{"compound": "boron phosphide (BP)", "space_group": "No. 216", "system": "γ-line for a rigid shift of 1/2[11̄0] on the (111) plane, glide-set plane", "method": "r²SCAN", "length of the slip vector, b [Å]": 3.208}
{"compound": "magnesia (MgO)", "space_group": "No. 225", "system": "γ-line for a rigid shift of 1/2[11̄0] on the (110) plane", "method": "r²SCAN", "length of the slip vector, b [Å]": 2.973}
{"compound": "AlN", "space_group": "F-43m", "system": "slip by 1/2[1-10] on (111), in the glide set", "method": "r²SCAN", "length of the slip vector, b [Å]": 3.090}
{"compound": "titanium aluminide (TiAl)", "space_group": "No. 123", "system": "γ-line for a rigid shift of 1/2[11̄0] on the (111) plane", "method": "r²SCAN", "length of the slip vector, b [Å]": 2.812}
{"compound": "cadmium telluride (CdTe)", "space_group": "No. 216", "system": "γ-line for a rigid shift of 1/2[11̄0] on the (111) plane, shuffle-type slip, 2×10²⁰ e⁻/cm³ of free carriers", "method": "r²SCAN", "length of the slip vector, b [Å]": 4.637}
{"compound": "molybdenum monocarbide (MoC)", "space_group": "No. 187", "system": "γ-line for a rigid shift of 1/3[21̄1̄0] on the (011̄0) plane", "method": "r²SCAN", "length of the slip vector, b [Å]": 2.912}
{"compound": "AuSn", "space_group": "No. 194", "system": "γ-line for a rigid shift of 1/3[112̄0] on the (0001) plane, glide plane in the 1.40 Å interlayer gap", "method": "r²SCAN", "length of the slip vector, b [Å]": 4.354}
{"compound": "gallium(III) arsenide (GaAs)", "space_group": "No. 216", "system": "γ-line for a rigid shift of 1/2[11̄0] on the (111) plane, shuffle-type slip, 2×10²⁰ e⁻/cm³ of free carriers", "method": "r²SCAN", "length of the slip vector, b [Å]": 4.008}
{"compound": "silicon (Si)", "space_group": "No. 227", "system": "γ-line for a rigid shift of 1/2[11̄0] on the (111) plane, shuffle-type slip, 2×10²⁰ e⁻/cm³ of free carriers", "method": "r²SCAN", "length of the slip vector, b [Å]": 3.850}
{"compound": "aluminum antimonide (AlSb)", "space_group": "No. 216", "system": "γ-line for a rigid shift of 1/2[11̄0] on the (111) plane, shuffle set, normal strain of −3% (negative = compressive), energies as enthalpies at that constant normal stress", "method": "r²SCAN", "length of the slip vector, b [Å]": 4.368}
{"compound": "rhodium metal (Rh)", "space_group": "No. 225", "system": "γ-line for a rigid shift of 1/2[11̄0] on the (111) plane", "method": "r²SCAN", "length of the slip vector, b [Å]": 2.688}
{"compound": "purple gold (AuAl₂)", "space_group": "No. 225", "system": "γ-line for a rigid shift of 1/2[11̄0] on the (110) plane, glide plane in the 2.13 Å interlayer gap", "method": "r²SCAN", "length of the slip vector, b [Å]": 4.251}
{"compound": "ruthenium aluminide (RuAl)", "space_group": "No. 221", "system": "[001](110) slip, ε_∥ = +2% (biaxial, in-plane, tension positive)", "method": "r²SCAN", "length of the slip vector, b [Å]": 3.043}
{"compound": "hafnium (Hf)", "space_group": "No. 194", "system": "γ-line for a rigid shift of 1/3[1̄21̄0] on the (101̄0) plane, stretched by 3% perpendicular to the plane, with the work term for that constant stress included", "method": "r²SCAN", "length of the slip vector, b [Å]": 3.198}
{"compound": "indium(III) antimonide (InSb)", "space_group": "No. 216", "system": "γ-line for a rigid shift of 1/2[110] on the (001) plane, glide plane in the 1.64 Å interlayer gap", "method": "r²SCAN", "length of the slip vector, b [Å]": 4.635}
{"compound": "scandium mononitride (ScN)", "space_group": "No. 225", "system": "γ-line for a rigid shift of 1/2[110] on the (001) plane, glide plane in the 2.25 Å interlayer gap", "method": "r²SCAN", "length of the slip vector, b [Å]": 3.180}
{"compound": "zirconium (Zr)", "space_group": "No. 194", "system": "γ-line for a rigid shift of 1/3[1̄21̄0] on the (101̄0) plane, stretched by 3% perpendicular to the plane, with the work term for that constant stress included", "method": "r²SCAN", "length of the slip vector, b [Å]": 3.245}
{"compound": "nickel disilicide (NiSi₂)", "space_group": "No. 225", "system": "γ-line for a rigid shift of 1/2[11̄0] on the (111) plane, cut at d = 1.56 Å, normal strain ε_⊥ = +3% (tension positive), with the work term of the constant normal stress included", "method": "r²SCAN", "length of the slip vector, b [Å]": 3.809}
{"compound": "elemental silver (Ag)", "space_group": "No. 225", "system": "γ-line for a rigid shift of 1/6[112̄] on the (111) plane, ε_∥ = +2% (biaxial, in-plane, tension positive)", "method": "r²SCAN", "length of the slip vector, b [Å]": 1.709}
{"compound": "beryllia (BeO)", "space_group": "No. 186", "system": "γ-line for a rigid shift of 1/3[11̄00] on the (0001) plane, glide-set plane", "method": "r²SCAN", "length of the slip vector, b [Å]": 1.554}
{"compound": "GaSb", "space_group": "F-43m", "system": "slip by 1/6[11-2] on (111), in the glide set", "method": "r²SCAN", "length of the slip vector, b [Å]": 2.504}
{"compound": "germanium (Ge)", "space_group": "No. 194", "system": "γ-line for a rigid shift of 1/3[21̄1̄0] on the (0001) plane, shuffle-set slip", "method": "r²SCAN", "length of the slip vector, b [Å]": 3.997}
{"compound": "zinc sulphide (ZnS)", "space_group": "No. 216", "system": "γ-line for a rigid shift of 1/2[11̄0] on the (111) plane, shuffle-set slip", "method": "r²SCAN", "length of the slip vector, b [Å]": 3.812}
{"compound": "hafnium diboride (HfB₂)", "space_group": "No. 191", "system": "γ-line for a rigid shift of 1/3[112̄0] on the (0001) plane, glide plane in the 1.74 Å interlayer gap", "method": "r²SCAN", "length of the slip vector, b [Å]": 3.136}
{"compound": "IrAl", "space_group": "No. 221", "system": "[001](110) slip, stretched by 3% perpendicular to the plane, with the work term for that constant stress included", "method": "r²SCAN", "length of the slip vector, b [Å]": 2.994}
{"compound": "trinickel silicide (Ni₃Si)", "space_group": "No. 221", "system": "γ-line for a rigid shift of 1/6[112̄] on the (111) plane, glide plane in the 2.00 Å interlayer gap", "method": "r²SCAN", "length of the slip vector, b [Å]": 1.414}
{"compound": "indium(III) phosphide (InP)", "space_group": "No. 216", "system": "γ-line for a rigid shift of 1/2[11̄0] on the (111) plane, shuffle-type slip, 2×10²⁰ e⁻/cm³ of free carriers", "method": "r²SCAN", "length of the slip vector, b [Å]": 4.177}
{"compound": "hafnium disilicide (HfSi₂)", "space_group": "No. 63", "system": "[001](010) slip, cut between planes with d = 1.55 Å, axes chosen so that b > a > c", "method": "r²SCAN", "length of the slip vector, b [Å]": 3.641}